ωB97M-V//PBE0-D3(BJ) run on the gas-phase reaction AlH3(C2H4) → AlH3 + C2H4 (remark: this method missed its lab check) finished: bond dissociation enthalpy at 298 K = 45.2 kJ/mol, Gibbs energy of reaction at 298 K and 1 bar = 9 kJ/mol, Gibbs energy of reaction at 500 K and 1 bar = -15 kJ/mol, Gibbs energy of reaction at 700 K and 1 bar = -38 kJ/mol
r²SCAN run on N on O's site in amorphous In-Ga-Zn oxide (In:Ga:Zn = 1:2:1), charge 0, with N bonded to Ga at 1.91 Å, Ga at 1.93 Å, In at 2.20 Å (remark: a learned potential made the glass) finished: Bader charge of that N = -1.17 e